Simulation summary

crystal	space group	functional	average volume per atom [Å^3/atom]
AlIn2P3	Cmc21, no. 36	MACE-MPA-0 (machine-learned potential)	24
HfSc4N4	R-3m, no. 166	PBEsol	13